| crystal | space group | functional | result |
|---|---|---|---|
| Ga₃In₂P₃Se₃ | Pmm2 | DFT-PBEsol | calculated lowest direct bandgap 0.376 eV |
| FeW₅ | P4/mmm | HSE12s | electronic DOS in a window of about ±0.2 eV centered on the Fermi energy 0.348 states/eV per atom; spin polarization near EF 6.88 %; maximum atom-resolved spin moment 3.510 μB |